Simulation summary

At the PBEsol level, the coincidence interface of tetragonal MoSi2(110) with Ti(0001) (matched at 4:9 surface cells, rotated by 0.1°, Ti strained by 2.8% and 2.5%) (remark: not checked against measurements; an idealized interface) shows a work of separation on the MoSi2 side of the interface, with the MoSi2 interfacial layer left behind of 4.13 J/m².

At the RPBE level, the coincidence interface of tetragonal MoSi2(110) with β-Si3N4(0001) (3:1 heterointerface supercell, azimuthal angle 29.9°, misfit strain of 3.1% and 2.8% accommodated in Si3N4) (remark: not checked against measurements; an idealized interface; a lower structure may exist; its electronic or magnetic state is unsure) shows a work of separation on the MoSi2 side of the interface, with the MoSi2 interfacial layer left behind of 3.13 J/m².

According to r2SCAN+rVV10, the coincidence interface of tetragonal MoSi2(110) with N-terminated TiN(111) (matched at 4:9 surface cells, rotated by 0.1°, TiN strained by 0.9% and 0.6%) (remark: not checked against measurements; an idealized interface; a lower structure may exist) has a work of separation on the MoSi2 side of the interface, with the MoSi2 interfacial layer left behind of 4.78 J/m².

According to r2SCAN+rVV10, the coincidence interface of tetragonal MoSi2(110) with Ru(0001) (7:19 coincidence cell, rotation angle 4.2°, Ru strained by 1.6% and 1.3%) (remark: not checked against measurements; an idealized interface) has a work of separation on the MoSi2 side of the interface, with the MoSi2 interfacial layer left behind of 4.32 J/m².